Calculated properties

- polar orthorhombic (Pca21) HfO2 with Zr on 75% of the cation sites, with the dopants filling adjacent cation planes in turn, normal to the polar phase's c axis, stress-free, Zr24Hf8O64 cell: r2SCAN+rVV10 lattice constant a 5.260 angstrom, b 5.050 angstrom, c lattice parameter 5.073 angstrom
- MgO, La_{Mg} center, q = +1, without phonon-carrier scattering: HSE06 (partly with r2SCAN force constants) + T-matrix and Boltzmann transport (remark: the same calculation in r2SCAN missed its lab check on dopants that give free carriers; the defect's scattering is probably a little low) lattice heat conductivity for 1 × 10¹⁷ defects per cubic centimetre at 300 K 54.8 W m-1 K-1, κ_ph (T = 300 K, n_def = 1 × 10¹⁸ cm⁻³) 54.3 W m-1 K-1, 300 K lattice thermal conductivity at a defect density of 1E19 cm-3 50.5 W m-1 K-1, lattice thermal conductivity (LTC) with 1 × 10^20 defects/cm^3 at T = 300 K 34.7 W m-1 K-1, κ_lat(300 K) at a defect concentration of 1×10²¹ cm⁻³ 13.4 W m-1 K-1
- wurtzite-type AlN with magnesium substituted on 16.7% and hafnium on 16.7% of the cation sites, (0001) monodomain film, in-plane biaxial strain 0%, a single quasi-random Al32Mg8Hf8N48 configuration: DFT (LDA) (remark: not checked against measurements) C11 306 GPa, C12 144 GPa, C13 128 GPa, C33 216 GPa, C44 96 GPa
- Mo5Si3 (I4/mcm), Vac_{Si} center: RPBE (remark: the same calculation in r2SCAN missed its lab check on diffusion in compounds; a lower path may exist) E_m in the basal plane 5.34 eV, sum of defect formation energy and basal-plane migration barrier, stoichiometric crystal at 300 °C 6.67 eV
- Y–Pd pair (neutral atoms, isolated), in the lowest electronic state located: scalar-relativistic r2SCAN energy of the highest occupied orbital at an internuclear distance of 0.3 Å -4.18 eV, energy of the highest occupied orbital at an internuclear distance of 0.35 Å -3.20 eV, energy of the highest occupied orbital at an internuclear distance of 0.4 Å -2.95 eV, energy of the highest occupied orbital at an internuclear distance of 0.45 Å -3.11 eV, energy of the highest occupied orbital at an internuclear distance of 0.5 Å -3.67 eV, energy of the highest occupied orbital at an internuclear distance of 0.6 Å -3.36 eV
- amorphous InGaZnO4, In atom (bonded to 5 O; 3.73 Å from the defect) at an O vacancy holding two H (charge 0; as two H on metals; the missing O was bonded to 1 In, 1 Ga and 1 Zn; nearest metals Ga at 1.9 Å, Zn at 2.3 Å, In at 2.5 Å, Ga at 2.8 Å and Ga at 3.1 Å): DFT-r2SCAN (remark: not checked against measurements; a learned potential made the glass; includes a lasting rearrangement of the glass; with the core hole its sign may differ) initial-state chemical shift of the In 1s binding energy from its mean in the defect-free film -0.15 eV, initial-state In 1s core-level binding energy shift relative to the same atom in the defect-free structure 0.04 eV
- EtOH adsorbed on β-Si3N4(0001) with 6.0 F and 6.0 NH per nm², not dissociated, surface concentration 0.67E14 cm-2: RPA+rSE@PBEsol//r2SCAN+rVV10 (remark: not checked against measurements) adsorption energy, defined as E(adsorbate/surface) − E(surface) − E(free adsorbate) -0.55 eV
- gaseous RuF2(NH2)⁻, triplet, anion of: amidodifluororuthenium: r2SCAN-D4//ωB97X-D3(BJ) (remark: the singlet is spin-contaminated, so the true gap is probably about twice this) ΔE_elec(singlet − triplet) 0.42 eV
- IrO2 (P42/mnm), rutile-type structure, in tension along [100], other stresses relaxed: RPBE true tensile stress at 1% strain 1.20 GPa, true tensile stress at 2.5% strain 3.06 GPa, true tensile stress at 5% strain 6.42 GPa, true tensile stress at 7.5% strain 10.1 GPa, true tensile stress at 10% strain 14.2 GPa, true tensile stress at 12.5% strain 18.8 GPa
- amorphous In-Zn oxide (In:Zn = 2:1), O atom (neighbours In at 2.13 Å (which has 6 O), In at 2.17 Å (5 O), In at 2.18 Å (5 O), In at 2.24 Å (5 O)), defect-free, quenched sample 2: r2SCAN ΔSCF (remark: not checked against measurements; a learned potential made the glass) core-electron binding energy shift ΔCEBE of O 1s from the O mean in the defect-free film -0.10 eV
- solid-phase Cr(CO)6, crystal of discrete molecules packed in Pnma, primitive cell of 4 f.u.: PBE0-D4//rev-vdW-DF2 (remark: the same calculation in rev-vdW-DF2 missed its lab check on differences between like compounds) vibrationless sublimation energy Δ_subE at 0 K 74.7 kJ/mol, enthalpy of sublimation at 298 K 69.9 kJ/mol, D4 dispersion contribution to the static sublimation energy 76.6 kJ/mol
- Mo(NH2)I* rearrangement to Mo(HI)(NH)* over Mo/N-terminated β-Mo2N(001): r2SCAN+rVV10//rev-vdW-DF2 (remark: the same calculation in rev-vdW-DF2 missed its lab check; the program warned about an electronic state; a lower path, on which other bonds change too, may exist; the barrier may be too low, as DFT didn't follow the whole path) forward barrier E_a,fwd, referenced to the adsorbed reactant 3.49 eV
- GaP, P_{i} center, charge 0, spin 1/2, about Cs symmetry, nucleus: Ga with 4 P at 2.24 to 2.40 Å, 2.24 Å from the atom with the most spin: DFT-HSE06 (remark: the isotropic part lacks core polarization) isotropic hf interaction constant a of ⁶⁹Ga -52.3 MHz, axial hyperfine coupling constant b of ⁶⁹Ga (with A∥ = a + 2b) -3.17 MHz
- amorphous Ga-Zn oxide (Ga:Zn = 1:5), Zn atom (bonded to 4 O; 2.89 Å from the defect) at an O vacancy (charge +2; the missing O was bonded to 4 Zn; nearest metals Zn at 2.1 Å, Zn at 2.3 Å, Zn at 2.3 Å, Zn at 2.4 Å and Zn at 2.9 Å): DFT-r2SCAN (remark: not checked against measurements; a learned potential made the glass; without the cell's charged background, about 0.2 eV higher per unit of positive charge; with the core hole its sign may differ) initial-state chemical shift of the Zn 1s binding energy from its mean in the defect-free film 0.50 eV, initial-state Zn 1s core-level binding energy shift relative to the same atom in the defect-free structure 0.33 eV
- hydroxylated β-Ga2O3(010), with 5.8 terminal OH and 5.8 bridging OH per nm², etch step HCl(g) → Cl (on 1 Ga) + H (on 1 OH) (HCl splitting its H-Cl bond, starting over Ga and O), 1.37 nm² cell: r2SCAN+rVV10 (remark: not checked against measurements) initial-state adsorption energy E_ad (negative for binding) -0.36 eV, product energy relative to the separated reactants -1.20 eV, energy of the same dissociation (from the separated reactants to its lowest product found, which may be bonded otherwise than in the equation) -1.38 eV
- cubic O3Y2, F_{O} center, 0 charge state, S = 1/2, symmetry close to C1: DFT-HSE06 (remark: this charge is never the stable one) total fluorine spin population 0.01 electrons, total oxygen spin population 0.37 electrons, total yttrium spin population 0.63 electrons